Q: What does DFT (r2SCAN) give for V2AuC (space group P63/mmc)?
A: The bulk modulus is 203 GPa.